Simulation summary

| Crystal | Symmetry | System | Theory | Remark | Conduction-band effective mass [m₀] |
|---|---|---|---|---|---|
| CaAg2S2 | P-3m1 | - | PBEsol+SOC | - | 0.14 |
| PbZnSeTe | P3m1 | freestanding sheet, 3 layers | HSE06+D3 | - | 0.16 |
| HfTiSnS6 | Cm | sheet, 3 layers | r²SCAN | - | 0.56 |
| Cs2AgAuCl4F2 | Fmmm | - | r2SCAN+D3(BJ) | - | 0.99 |
| Na2AgCl3 | Immm | - | mBEEF | - | 0.44 |
| Ag6AsPSe8 | Pm | - | SCAN | - | 0.15 |
| Ba2Zn2PSbO | P1 | - | LDA | - | 0.23 |
| Rb2KOCl | Cmcm | - | r²SCAN | - | 0.42 |
| BaMgLaBiO5 | Imm2 | - | optPBE-vdW | doubtful | 1.18 |
| 2H-MoSSe | P63mc | freestanding sheet, 3 layers | r2SCAN+D3(BJ) | doubtful: the gap is so narrow that the bands may be inverted | 0.49 |
| Li2AgAsSe4 | I-42m | - | MVS | - | 0.46 |
| CdSbP | C2 | - | MS0 | doubtful | 0.21 |
| WSSe | Pnnm | freestanding sheet, 1 layer | mTASK | - | 0.29 |
| ZnCd5S2SeTe3 | Cm | - | r²SCAN | - | 0.11 |
| Rb2KAg3C6 | C2/m | - | r²SCAN | - | 0.64 |
| RbKPtTe2 | Imm2 | - | GGA-PBEsol | - | 0.40 |
| HfS2 | R-3m | - | rVV10 | - | 0.46 |
| CsCaSbBr6 | P312 | - | HISS | - | 1.12 |
| LiBa2AgP2 | P-6m2 | - | HSE06 | - | 0.43 |
| La3In3Sc2O12 | R3 | - | GGA-PBEsol | - | 0.44 |
| NaCu3ZrTeSeS2 | Cm | - | WC | - | 0.31 |
| Be2HgZnTe4 | Cm | - | GGA-PBEsol | - | 0.11 |
| YSI | Pmmn | freestanding sheet, 1 layer | HISS | doubtful | 0.53 |
| ordered Li2Te0.75S0.25 | Pm-3m | - | LDA | - | 0.34 |